formula  symmetry  theory  result
Chevrel LiMo$_{6}$Se$_{8}$  -  r²SCAN  per-atom electron population of the occupied Mo(4d) states 5.2; Mo 4d-band center vs. E$_{F}$ (occupied states) -2.46 eV; per-atom electron population of the occupied Se(4p) states 4.4; Se 4p-band center vs. E$_{F}$ (occupied states) -3.25 eV
Br$_{6}$Cl$_{2}$GePb$_{3}$  C2/m, No. 12  r²SCAN+rVV10  principal EFG component V$_{zz}$ at the Ge site -0.61 ×10²¹ V/m²; EFG asymmetry (Ge) 0.90; magnitude of e²qQ/h at the Ge site 2.89 MHz; maximum germanium nuclear quadrupole resonance (NQR) frequency 0.448 MHz; principal EFG component V$_{zz}$ at the Cl site -7.24 ×10²¹ V/m²; EFG asymmetry (Cl) 0.76